Relaxed structures from a DFT study of an O vacancy near the interface of HfO2/SiO2 on Si0.5Ge0.5(001) strained to Si

They can include metastable forms and reference structures, such as a clean host or a free molecule. Learned potentials proposed many of the starting structures, and made any amorphous part.

A reaction's end (Ge40H6Hf33O130Si82), relaxed in r2SCAN:
291
Lattice="10.8885 0 0 0 10.8885 0 1.0953 -0.3708 38.3968" pbc="T T T"
O 2.857 2.702 0.002
O 8.324 8.079 0.058
Si 4.039 3.821 0.172
Si 1.975 7.012 0.246
Si 9.467 9.233 0.154
Si 4.047 9.392 0.24
Si 1.6 1.7 0.268
Si 7.489 1.767 0.431
Si 9.124 3.571 0.445
Si 7.219 6.927 0.354
Si 0.21 8.063 1.447
Si 2.836 0.047 1.497
Si 5.65 2.704 1.549
Ge 5.609 8.177 1.545
Si 8.476 0 1.578
Si 3.026 5.443 1.583
Ge 0.079 2.746 1.684
Si 8.312 5.364 1.686
Si 4.259 1.331 2.915
Si 9.769 6.74 2.943
Ge 1.55 9.467 2.893
Ge 1.559 4.144 2.987
Ge 4.323 6.787 3.038
Ge 7.024 9.552 2.955
Ge 9.758 1.265 3.118
Ge 6.937 4.038 3.073
Si 2.922 2.69 4.314
Si 8.393 8.116 4.303
Si 5.589 -0.028 4.351
Si 8.364 2.681 4.428
Si 0.175 5.437 4.416
Si 2.93 8.171 4.364
Ge 5.639 5.429 4.506
Ge 0.263 10.782 4.463
Ge 6.986 1.3 5.769
Ge 1.625 1.352 5.815
Ge 4.197 4.032 5.811
Si 9.731 4.041 5.799
Ge 1.579 6.79 5.767
Ge 7.077 6.818 5.832
Ge 9.684 9.44 5.803
Si 4.282 9.496 5.783
Si 2.966 -0.04 7.204
Si 8.362 -0.036 7.181
Ge 5.624 2.676 7.196
Si 11.067 2.674 7.194
Si 2.907 5.444 7.204
Si 8.404 5.392 7.206
Si 5.627 8.14 7.197
Ge 11.081 8.097 7.227
Si 9.709 1.302 8.574
Ge 7.012 4.05 8.608
Ge 1.566 4.051 8.582
Si 4.286 6.758 8.586
Ge 1.578 9.499 8.608
Ge 7.036 9.479 8.594
Ge 4.283 1.319 8.65
Ge 9.712 6.732 8.666
Si 11.02 -0.074 9.97
Si 8.357 2.635 9.98
Si 2.953 2.747 10.004
Si 5.607 5.39 9.992
Si 2.955 8.112 9.978
Si 8.377 8.138 10.042
Ge 5.7 -0.037 10.053
Ge 11.089 5.356 10.083
Ge 1.552 1.316 11.253
Ge 9.638 3.973 11.446
Si 4.316 4.051 11.449
Ge 6.989 6.738 11.383
Ge 1.606 6.785 11.428
Ge 4.298 9.467 11.409
Si 9.712 9.484 11.45
Ge 7.07 1.328 11.52
Si 2.931 0.038 12.659
Ge 11.047 2.527 12.77
Si 2.976 5.426 12.82
Si 8.312 5.396 12.821
Si 11.088 8.134 12.804
Si 8.392 -0.104 12.939
Si 5.638 2.68 12.88
Ge 5.67 8.106 12.877
Ge 1.564 3.984 14.039
Si 9.715 6.758 14.142
Ge 1.635 9.559 14.053
Si 4.255 1.264 14.172
Ge 6.992 4.03 14.32
Ge 4.222 6.804 14.339
Ge 9.825 1.129 14.39
Ge 7.039 9.456 14.421
Si 10.914 5.167 15.342
Si 2.651 2.436 15.426
Si 8.741 2.899 15.519
Si 3.324 8.729 15.496
Si 5.095 10.376 15.487
Si 5.846 5.708 15.615
Si 8.25 7.78 15.698
Si 0.649 0.001 15.751
O 1.635 1.303 16.035
O 9.828 4.06 15.961
O 7.072 6.702 16.011
H 0.772 5.834 16.428
O 3.103 3.294 16.739
H 5.347 -0.055 16.886
O 8.168 2.212 16.901
O 5.097 5.474 17.044
O 2.578 8.7 16.986
O 8.886 8.054 17.183
H 8.975 0.501 17.559
Si 1.304 9.525 17.657
O 9.59 -0.095 18.004
O 6.469 3.646 18.209
Si 2.605 3.439 18.274
O 10.117 6.018 18.325
O 11.205 8.42 18.333
Si 7.854 2.84 18.367
O 1.079 4.036 18.358
Si 9.815 7.611 18.438
Si 5.3 4.739 18.453
O 9.226 3.599 18.807
H 9.541 0.134 18.941
O 1.916 10.393 18.903
O 2.694 2 18.972
O 3.814 4.305 18.955
Si 10.538 4.585 18.958
O 7.45 1.65 19.363
O 5.943 5.657 19.622
Si 2.045 0.82 19.838
O 9.063 7.863 19.893
O 11.432 1.337 20.228
O 6.646 10.191 20.325
O 10.77 4.784 20.536
Si 7.504 0.66 20.624
O 9.111 0.355 20.787
Si 6.403 5.257 21.127
O 2.888 0.588 21.198
Si 10.391 1.114 21.415
O 7.851 4.6 21.383
Si 9.224 8.069 21.5
Hf 6.006 8.874 21.632
O 5.306 4.215 21.755
O 6.398 6.729 21.831
O 10.397 9.02 21.889
O 7.07 1.314 22.018
O 3.271 5.811 21.981
Hf 9.745 4.543 22.14
O 4.162 8.289 22.206
O 10.04 2.494 22.253
O 7.879 8.646 22.332
O 9.333 6.652 22.352
O 2.879 3.186 22.482
Si 3.908 4.418 22.508
O 1.564 7.745 22.478
O 11.026 0.338 22.684
Si 3.03 7.237 22.692
O 5.403 10.337 22.912
Hf 3.159 1.079 23.101
Hf 0.704 9.282 23.449
O 11.319 4.876 23.465
Hf 7.608 6.702 23.638
O 2.592 10.006 23.62
Hf 6.585 0.9 23.897
O 4.908 2.006 23.927
O 1.606 1.862 24.051
O 6.498 5.071 24.129
O 3.858 4.655 24.165
Hf 10.447 1.589 24.313
O 8.884 4.926 24.254
O 8.424 2.027 24.352
O 3.368 7.259 24.367
O 5.905 7.672 24.358
Hf 1.868 3.877 24.492
Hf 4.451 9.243 24.456
O 11.483 7.873 24.985
Hf 10.453 6.077 25.061
O 8.756 7.501 25.103
O 10.659 10.643 25.069
O 6.237 10.186 25.23
Hf 7.524 3.664 25.329
Hf 5.065 5.974 25.298
O 3.735 0.374 25.392
O 11.022 3.131 25.585
O 1.405 5.525 25.79
O 6.595 1.717 25.886
Hf 4.558 2.24 26.061
O 2.734 3.056 26.218
O 5.61 4.059 26.234
Hf 2.18 7.357 26.334
O 3.74 8.81 26.359
O 6.727 6.306 26.639
O 3.786 6.064 26.826
O 9.808 6.031 26.931
O 8.622 9.806 26.852
Hf 6.831 -0.218 27.098
Hf 8.321 7.622 27.104
Hf 10.542 10.454 27.119
O 1.479 0.813 27.174
O 8.02 3.792 27.222
O 1.302 9.154 27.198
Hf 3.04 10.507 27.237
O 9.948 1.491 27.347
Hf 0.962 2.752 27.481
O 4.718 0.912 27.683
O 6.524 8.835 27.884
Hf 6.532 4.946 28.205
O 9.993 7.976 28.348
O 1.969 6.936 28.395
O 7.296 1.162 28.519
O 10.413 3.948 28.524
O 2.268 3.818 28.64
Hf 8.901 2.528 28.699
O 4.933 3.679 28.747
Hf 3.397 5.503 28.809
O 8.041 6.203 28.868
Hf 9.972 5.886 29.078
O 5.246 6.406 29.166
O 2.789 9.751 29.199
O 10.642 10.365 29.199
Hf 0.852 8.54 29.308
Hf 5.626 1.911 29.527
O 0.949 1.897 29.667
O 7.322 3.5 29.724
Hf 5.795 8.341 29.715
O 5.443 10.498 29.975
O 3.759 1.529 30.217
O 11.091 6.959 30.438
Hf 2.386 2.991 30.52
O 9.303 1.909 30.591
O 2.944 5.131 30.699
O 7.406 8.204 30.698
Hf 3.645 10.383 30.844
Hf 10.925 0.517 30.91
O 9.558 4.69 31.061
O 4.432 8.486 31.21
O 0.927 9.383 31.216
O 5.873 2.534 31.56
Hf 7.952 3.265 31.718
O 1.972 0.876 31.918
O 1.08 3.712 31.964
Si 10.599 4.521 32.277
Si 7.733 8.418 32.266
O 3.523 3.397 32.395
O 7.1 4.948 32.401
O 9.194 7.86 32.535
Hf 11.185 7.888 32.475
O 9.902 0.116 32.594
O 2.416 7.231 32.581
O 7.482 9.97 32.617
Si 4.854 2.619 32.839
Hf 2.536 5.202 32.777
O 7.823 1.721 32.943
O 11.256 5.83 32.945
O 3.236 9.852 33.014
O 6.524 7.608 33.089
Si 8.426 0.262 33.234
O 4.287 1.13 33.194
Si 2.772 0.49 33.306
O 4.748 5.959 33.26
Hf 4.077 7.966 33.286
O 9.787 3.588 33.37
Si 6.397 5.953 33.419
O 5.458 3.328 34.178
O 11.214 8.725 34.271
O 1.946 0.781 34.624
O 2.465 5.198 34.735
O 7.204 5.845 34.833
O 8.281 0.068 34.855
Si 10.005 3.43 35.036
O 3.439 7.613 35.141
O 11.529 2.877 35.385
O 3.506 2.538 35.65
O 8.806 2.507 35.568
O 9.668 4.912 35.569
O 9.279 7.462 35.577
Si 5.133 2.795 35.704
Si 10.778 8.13 35.701
O 6.215 1.562 35.826
Si 1.977 1.95 35.759
Si 8.513 6.049 35.789
Si 2.467 6.444 35.764
Si 7.828 1.238 35.871
O 11.847 6.968 36.049
O 5.468 3.777 36.964
O 10.84 9.196 36.957
O 1.89 1.237 37.211
O 2.889 5.86 37.222
O 7.911 5.935 37.292
O 8.163 0.765 37.368
H 5.754 9.567 37.395
H 10.692 3.615 37.506
O 4.023 7.901 38.215

A reaction's end (Ge40H6Hf33O130Si82), relaxed in r2SCAN:
291
Lattice="10.8885 0 0 0 10.8885 0 1.0953 -0.3708 38.3968" pbc="T T T"
O 2.809 2.772 -0.002
O 8.267 8.155 0.038
Si 9.43 9.289 0.132
Si 4.003 3.877 0.161
Si 1.933 7.068 0.242
Si 3.986 9.461 0.217
Si 1.562 1.759 0.267
Si 7.179 6.988 0.335
Si 7.45 1.827 0.425
Si 9.074 3.643 0.426
Si 0.161 8.122 1.435
Si 2.789 0.112 1.494
Si 5.607 2.765 1.54
Ge 5.558 8.247 1.51
Si 8.441 0.064 1.563
Si 2.992 5.508 1.575
Ge 10.92 2.826 1.657
Si 8.265 5.435 1.677
Si 4.204 1.405 2.908
Si 9.712 6.817 2.935
Ge 1.488 9.541 2.881
Ge 6.966 9.627 2.928
Ge 1.503 4.224 2.968
Ge 4.273 6.873 3.018
Ge 9.704 1.357 3.091
Ge 6.879 4.117 3.058
Si 5.533 0.048 4.335
Si 2.859 2.771 4.297
Si 8.329 8.199 4.287
Si 2.873 8.251 4.347
Ge 0.199 -0.011 4.434
Si 8.309 2.764 4.408
Si 11.009 5.517 4.402
Ge 5.582 5.516 4.486
Ge 6.925 1.39 5.746
Ge 1.518 6.877 5.75
Ge 1.548 1.443 5.795
Ge 4.129 4.125 5.782
Si 9.665 4.131 5.782
Ge 7.008 6.91 5.818
Si 4.215 9.583 5.768
Ge 9.609 9.553 5.77
Si 2.887 0.054 7.176
Si 8.281 0.055 7.17
Ge 5.563 2.778 7.16
Si 10.992 2.766 7.182
Si 2.841 5.528 7.187
Si 8.338 5.488 7.185
Si 5.553 8.229 7.187
Ge 11.022 8.225 7.176
Ge 4.2 1.43 8.593
Si 9.622 1.401 8.559
Ge 1.489 4.147 8.568
Ge 6.932 4.155 8.587
Si 4.209 6.846 8.576
Ge 9.635 6.889 8.596
Ge 1.511 9.597 8.598
Ge 6.939 9.585 8.592
Si 10.935 0.023 9.948
Ge 5.56 0.068 10.022
Si 8.258 2.736 9.96
Si 2.897 2.843 9.978
Si 5.534 5.494 9.991
Ge 11.022 5.544 9.995
Si 2.886 8.203 9.973
Si 8.294 8.24 10.02
Ge 1.501 1.395 11.206
Ge 9.542 4.197 11.298
Si 4.232 4.163 11.448
Ge 1.531 6.899 11.435
Ge 6.905 6.858 11.388
Ge 4.213 9.547 11.429
Si 9.616 9.586 11.43
Ge 6.903 1.436 11.475
Ge 11.034 2.837 12.52
Si 2.783 0.06 12.679
Si 8.232 0.009 12.847
Si 8.216 5.488 12.803
Si 2.938 5.571 12.837
Si 10.981 8.226 12.807
Si 5.508 2.78 12.905
Ge 5.643 8.243 12.926
Ge 9.662 1.516 13.912
Ge 1.518 4.111 14.004
Si 4.107 1.302 14.147
Si 9.622 6.832 14.135
Ge 1.464 9.625 14.164
Ge 6.881 4.16 14.335
Ge 4.181 6.949 14.395
Ge 7.024 9.58 14.519
Si 11.051 0.319 15.313
Si 10.846 5.247 15.313
Si 2.445 2.432 15.358
Si 8.67 3.002 15.424
Si 5.004 10.486 15.521
Si 3.225 8.832 15.588
Si 5.814 5.827 15.696
Si 8.274 7.835 15.809
O 1.226 1.464 15.871
O 9.768 4.135 15.92
H 9.959 10.649 16.146
O 7.029 6.83 16.163
H 0.714 5.898 16.407
O 3.038 3.117 16.711
O 8.255 2.149 16.766
H 5.219 0.112 16.906
O 5.105 5.379 17.096
O 2.634 8.617 17.137
O 9.103 7.995 17.25
O 0.777 10.434 17.562
H 10.969 -0.052 18.089
O 6.582 3.523 18.148
Si 1.591 9.198 18.23
Si 7.94 2.651 18.276
Si 2.657 3.147 18.279
O 10.144 5.794 18.324
O 1.152 3.789 18.448
Si 5.361 4.541 18.446
Si 9.932 7.387 18.528
O 11.402 8.072 18.673
O 9.321 3.353 18.806
O 2.762 1.64 18.865
O 3.913 3.969 18.935
Si 10.598 4.371 18.979
O 7.504 1.447 19.247
O 2.37 9.9 19.477
O 5.957 5.452 19.646
O 9.105 7.658 19.931
Si 2.299 0.572 19.982
O 0.742 1.009 20.257
O 6.754 10.033 20.302
O 10.801 4.651 20.549
Si 7.614 0.515 20.558
O 9.222 0.236 20.699
Si 6.446 5.12 21.154
O 3.176 0.644 21.318
Si 10.492 0.945 21.384
O 7.901 4.478 21.419
Si 9.3 7.928 21.526
Hf 6.09 8.767 21.638
O 5.361 4.092 21.823
O 6.453 6.612 21.824
O 10.47 8.897 21.876
O 7.184 1.171 21.963
O 3.361 5.729 22.009
O 10.151 2.357 22.185
Hf 9.794 4.4 22.16
O 4.234 8.214 22.228
O 7.957 8.514 22.348
O 9.415 6.526 22.393
O 1.639 7.654 22.485
O 2.91 3.134 22.578
Si 3.971 4.338 22.573
O 11.065 0.209 22.709
Si 3.107 7.157 22.708
O 5.517 10.236 22.914
Hf 3.242 1.031 23.235
O 11.358 4.775 23.482
Hf 0.771 9.185 23.453
Hf 7.669 6.602 23.641
O 2.654 9.924 23.637
Hf 6.669 0.834 23.864
O 5.012 1.961 23.944
O 1.628 1.785 24.086
O 3.915 4.593 24.223
O 6.546 4.993 24.159
Hf 10.498 1.5 24.303
O 8.48 1.979 24.312
O 8.933 4.836 24.277
O 3.433 7.187 24.383
O 5.972 7.597 24.358
Hf 4.53 9.162 24.445
Hf 1.91 3.806 24.525
O 11.532 7.797 24.99
Hf 10.499 6.001 25.067
O 8.8 7.421 25.107
O 10.694 10.57 25.086
O 6.283 10.142 25.234
Hf 7.58 3.591 25.348
Hf 5.125 5.919 25.326
O 3.783 0.347 25.38
O 11.059 3.055 25.606
O 1.452 5.461 25.804
O 6.678 1.654 25.892
Hf 4.637 2.197 26.09
O 2.794 2.975 26.238
O 5.672 4.004 26.271
Hf 2.231 7.3 26.343
O 3.788 8.763 26.349
O 6.767 6.263 26.665
O 3.834 6.013 26.843
O 9.854 5.973 26.938
O 8.662 9.742 26.856
Hf 6.883 -0.261 27.099
Hf 8.367 7.567 27.109
Hf 10.581 10.39 27.132
O 1.515 0.75 27.181
O 8.069 3.745 27.242
O 1.351 9.097 27.197
Hf 3.084 10.456 27.227
O 9.981 1.425 27.371
Hf 1 2.688 27.496
O 4.767 0.855 27.685
O 6.548 8.8 27.892
Hf 6.577 4.896 28.228
O 10.048 7.932 28.338
O 2.013 6.885 28.402
O 7.331 1.112 28.538
O 10.455 3.895 28.537
O 2.304 3.77 28.648
Hf 8.94 2.477 28.713
O 4.97 3.633 28.764
Hf 3.442 5.449 28.822
O 8.092 6.16 28.877
Hf 10.021 5.837 29.08
O 5.289 6.361 29.185
O 2.837 9.706 29.188
O 10.681 10.313 29.213
Hf 0.903 8.494 29.31
Hf 5.661 1.856 29.549
O 0.979 1.848 29.672
O 7.357 3.453 29.736
Hf 5.815 8.309 29.717
O 5.468 10.476 30.005
O 3.782 1.494 30.221
O 11.128 6.925 30.442
Hf 2.407 2.953 30.532
O 9.34 1.872 30.609
O 2.962 5.097 30.707
O 7.432 8.19 30.691
Hf 3.658 10.351 30.848
Hf 10.953 0.476 30.92
O 9.586 4.664 31.053
O 4.445 8.454 31.21
O 0.984 9.349 31.218
O 5.895 2.505 31.571
Hf 7.981 3.237 31.727
O 1.998 0.852 31.926
O 1.098 3.681 31.973
Si 10.62 4.499 32.274
Si 7.756 8.388 32.261
O 3.539 3.367 32.4
O 7.115 4.92 32.394
O 9.216 7.824 32.524
Hf 11.21 7.861 32.472
O 9.925 0.076 32.605
O 2.434 7.205 32.585
O 7.508 9.935 32.635
Si 4.874 2.598 32.845
Hf 2.556 5.177 32.785
O 7.847 1.69 32.943
O 11.277 5.805 32.947
O 3.262 9.833 33.023
O 6.538 7.578 33.072
Si 8.449 0.232 33.245
O 4.309 1.112 33.217
Si 2.796 0.47 33.317
O 4.759 5.934 33.258
Hf 4.097 7.944 33.283
O 9.788 3.579 33.363
Si 6.409 5.926 33.408
O 5.469 3.329 34.176
O 11.223 8.725 34.256
O 1.955 0.773 34.624
O 2.471 5.195 34.745
O 7.21 5.831 34.824
O 8.287 0.062 34.869
Si 10.001 3.432 35.03
O 3.451 7.608 35.137
O 11.525 2.876 35.371
O 3.502 2.543 35.641
O 8.797 2.515 35.557
O 9.669 4.917 35.557
O 9.281 7.468 35.559
Si 1.974 1.953 35.749
Si 5.128 2.804 35.701
Si 10.777 8.143 35.687
O 6.207 1.569 35.824
Si 8.516 6.055 35.778
Si 2.466 6.451 35.762
Si 7.82 1.246 35.867
O 11.847 6.983 36.041
O 10.827 9.221 36.933
O 5.453 3.8 36.952
O 1.87 1.257 37.206
O 2.876 5.885 37.23
O 7.905 5.962 37.279
O 8.142 0.795 37.372
H 5.677 9.643 37.368
H 10.635 3.688 37.486
O 3.956 7.973 38.2

A reaction's end (Ge40H4Hf33O129Si82), relaxed in r2SCAN:
288
Lattice="10.8885 0 0 0 10.8885 0 1.0953 -0.3708 38.3968" pbc="T T T"
O 2.85 2.712 0.01
O 8.315 8.091 0.062
Si 4.035 3.827 0.173
Si 1.972 7.021 0.247
Si 9.463 9.239 0.153
Si 4.042 9.402 0.246
Si 1.595 1.706 0.273
Si 7.485 1.774 0.434
Si 9.119 3.58 0.449
Si 7.214 6.934 0.356
Si 0.205 8.07 1.449
Si 2.831 0.056 1.505
Ge 5.604 8.185 1.548
Si 8.474 0.008 1.581
Si 5.646 2.712 1.553
Si 3.024 5.452 1.586
Ge 0.074 2.755 1.687
Si 8.307 5.374 1.691
Si 4.255 1.341 2.922
Si 9.764 6.75 2.948
Ge 1.542 9.477 2.898
Ge 1.554 4.155 2.99
Ge 4.317 6.797 3.043
Ge 7.019 9.562 2.957
Ge 9.753 1.276 3.122
Ge 6.931 4.048 3.077
Si 2.917 2.703 4.319
Si 8.387 8.128 4.309
Si 5.584 -0.017 4.357
Si 8.359 2.692 4.432
Si 0.171 5.448 4.42
Si 2.924 8.182 4.369
Ge 5.634 5.44 4.511
Ge 0.257 10.794 4.47
Ge 6.981 1.312 5.774
Ge 1.619 1.365 5.821
Ge 4.191 4.044 5.817
Si 9.725 4.053 5.804
Ge 1.573 6.802 5.772
Ge 7.07 6.831 5.839
Si 4.276 9.508 5.789
Ge 9.675 9.454 5.81
Si 2.959 -0.027 7.211
Si 8.353 -0.022 7.19
Ge 5.619 2.688 7.201
Si 11.061 2.688 7.202
Si 8.399 5.405 7.212
Si 2.902 5.458 7.21
Ge 11.075 8.111 7.232
Si 5.619 8.153 7.204
Si 9.7 1.318 8.582
Ge 1.559 4.067 8.589
Ge 7.005 4.065 8.614
Si 4.278 6.772 8.596
Ge 1.57 9.512 8.615
Ge 7.023 9.496 8.604
Ge 4.277 1.333 8.655
Ge 9.705 6.749 8.672
Si 11.011 -0.059 9.976
Si 8.349 2.652 9.988
Si 2.949 2.763 10.008
Si 5.601 5.406 10.001
Si 2.947 8.128 9.989
Si 8.367 8.155 10.046
Ge 5.685 -0.023 10.067
Ge 11.085 5.377 10.091
Ge 1.547 1.331 11.253
Ge 9.63 3.997 11.449
Ge 1.6 6.805 11.444
Ge 6.98 6.758 11.391
Ge 4.282 9.481 11.429
Ge 7.057 1.346 11.528
Si 4.309 4.067 11.456
Si 9.699 9.5 11.457
Si 2.911 0.057 12.678
Ge 11.043 2.548 12.762
Si 2.973 5.443 12.831
Si 8.308 5.421 12.828
Si 11.073 8.155 12.816
Si 8.375 -0.09 12.946
Si 5.629 2.698 12.893
Ge 5.661 8.121 12.892
Ge 1.556 3.999 14.039
Ge 1.605 9.583 14.079
Si 4.243 1.28 14.184
Si 9.705 6.783 14.161
Ge 6.991 4.056 14.321
Ge 9.805 1.165 14.377
Ge 4.219 6.815 14.359
Ge 7.022 9.478 14.439
Si 10.914 5.187 15.345
Si 2.638 2.453 15.433
Si 8.737 2.925 15.521
Si 3.3 8.74 15.503
Si 5.072 10.391 15.507
Si 5.856 5.723 15.632
Si 8.24 7.812 15.722
Si 0.604 0.044 15.768
O 9.83 4.083 15.962
O 7.072 6.727 16.043
O 1.621 1.323 16.051
H 0.785 5.849 16.427
O 3.093 3.32 16.738
H 5.32 -0.04 16.906
O 8.173 2.22 16.88
O 2.521 8.692 16.98
O 5.123 5.444 17.055
O 8.875 8.12 17.213
Si 1.291 9.535 17.689
O 6.463 3.589 18.245
Si 2.604 3.452 18.278
O 10.116 6.029 18.311
Si 7.868 2.794 18.36
O 1.077 4.046 18.363
O 11.151 8.482 18.382
Si 5.317 4.706 18.465
Si 9.791 7.611 18.463
O 9.223 3.596 18.799
O 1.956 10.393 18.902
O 2.703 2.005 18.958
O 3.817 4.308 18.962
Si 10.527 4.586 18.954
O 7.496 1.588 19.342
O 5.965 5.634 19.624
Si 2.067 0.827 19.835
O 9.039 7.835 19.914
O 11.448 1.327 20.204
O 6.672 10.135 20.307
O 10.756 4.797 20.53
Si 7.551 0.597 20.599
O 9.142 0.28 20.783
Si 6.412 5.231 21.131
O 2.915 0.587 21.187
Si 10.403 1.071 21.383
O 7.856 4.568 21.392
Si 9.22 8.044 21.521
Hf 6.017 8.847 21.631
O 5.311 4.192 21.753
O 6.409 6.703 21.835
O 10.4 8.987 21.901
O 7.098 1.256 21.992
O 3.277 5.789 21.982
Hf 9.747 4.51 22.139
O 10.048 2.459 22.223
O 4.171 8.264 22.202
O 9.333 6.624 22.363
O 7.881 8.622 22.355
O 2.881 3.169 22.478
Si 3.914 4.396 22.507
O 1.574 7.726 22.475
O 11.065 0.318 22.659
Si 3.039 7.216 22.691
O 5.406 10.316 22.901
Hf 3.169 1.059 23.096
Hf 0.716 9.264 23.446
O 11.321 4.849 23.461
Hf 7.612 6.676 23.646
O 2.607 9.986 23.612
Hf 6.599 0.88 23.872
O 4.919 1.985 23.911
O 1.619 1.843 24.051
O 6.501 5.045 24.134
O 3.865 4.631 24.165
Hf 10.459 1.572 24.281
O 8.435 2.014 24.337
O 8.889 4.904 24.257
O 3.374 7.237 24.366
O 5.908 7.65 24.361
Hf 1.874 3.857 24.49
Hf 4.462 9.224 24.452
O 11.49 7.856 24.982
Hf 10.458 6.06 25.056
O 8.761 7.484 25.104
O 10.662 10.632 25.055
O 6.248 10.171 25.217
Hf 7.531 3.641 25.33
Hf 5.068 5.953 25.3
O 3.743 0.357 25.386
O 11.026 3.105 25.577
O 1.408 5.506 25.786
O 6.604 1.7 25.871
Hf 4.565 2.223 26.046
O 2.741 3.039 26.217
O 5.615 4.039 26.241
Hf 2.184 7.341 26.332
O 3.744 8.795 26.355
O 6.73 6.294 26.64
O 3.788 6.047 26.826
O 8.632 9.793 26.846
O 9.814 6.016 26.928
Hf 6.845 -0.226 27.084
Hf 8.327 7.608 27.103
Hf 10.551 10.445 27.11
O 1.486 0.799 27.17
O 8.024 3.778 27.224
O 1.307 9.141 27.193
Hf 3.048 10.495 27.232
O 9.954 1.478 27.353
Hf 0.965 2.738 27.475
O 4.721 0.908 27.677
O 6.526 8.833 27.88
Hf 6.536 4.934 28.207
O 9.998 7.96 28.345
O 1.97 6.923 28.392
O 7.296 1.152 28.512
O 10.417 3.935 28.522
O 2.269 3.807 28.638
Hf 8.904 2.516 28.7
O 4.934 3.68 28.763
Hf 3.403 5.49 28.811
O 8.047 6.19 28.867
Hf 9.979 5.874 29.075
O 5.25 6.403 29.165
O 2.795 9.739 29.195
O 10.647 10.352 29.193
Hf 0.857 8.529 29.303
Hf 5.627 1.899 29.525
O 0.951 1.885 29.669
O 7.324 3.487 29.725
Hf 5.796 8.339 29.712
O 5.442 10.497 29.979
O 3.759 1.522 30.216
O 11.094 6.951 30.437
Hf 2.386 2.983 30.519
O 9.303 1.895 30.592
O 2.939 5.125 30.699
O 7.408 8.204 30.695
Hf 3.642 10.376 30.843
Hf 10.926 0.505 30.906
O 9.562 4.678 31.062
O 4.435 8.481 31.211
O 0.934 9.374 31.212
O 5.876 2.521 31.562
Hf 7.954 3.255 31.718
O 1.974 0.867 31.92
O 1.083 3.703 31.968
Si 10.602 4.512 32.278
Si 7.735 8.411 32.263
O 3.527 3.391 32.393
O 7.102 4.937 32.403
O 9.196 7.852 32.531
Hf 11.187 7.88 32.471
O 9.906 0.105 32.596
O 2.418 7.224 32.581
O 7.486 9.961 32.624
Si 4.857 2.612 32.839
Hf 2.539 5.195 32.778
O 7.829 1.714 32.947
O 11.258 5.823 32.945
O 3.238 9.846 33.017
O 6.526 7.599 33.085
Si 8.431 0.254 33.238
O 4.286 1.125 33.201
Si 2.773 0.483 33.309
O 4.75 5.952 33.262
Hf 4.08 7.96 33.283
O 9.79 3.584 33.375
Si 6.399 5.946 33.418
O 5.459 3.323 34.179
O 11.215 8.719 34.269
O 1.947 0.778 34.627
O 2.465 5.196 34.738
O 7.205 5.841 34.834
O 8.285 0.064 34.86
Si 10.006 3.428 35.039
O 3.441 7.612 35.14
O 11.529 2.874 35.391
O 8.806 2.506 35.573
O 9.668 4.91 35.574
O 9.28 7.46 35.579
O 3.506 2.535 35.655
Si 5.133 2.792 35.705
Si 10.779 8.129 35.7
O 6.215 1.56 35.83
Si 1.977 1.947 35.762
Si 8.514 6.047 35.791
Si 2.468 6.445 35.764
Si 7.828 1.236 35.874
O 11.849 6.969 36.053
O 5.466 3.776 36.966
O 10.838 9.197 36.956
O 1.888 1.236 37.216
O 2.892 5.866 37.225
O 7.91 5.938 37.295
O 8.161 0.767 37.373
H 5.75 9.581 37.404
H 10.688 3.626 37.512
O 4.016 7.914 38.219
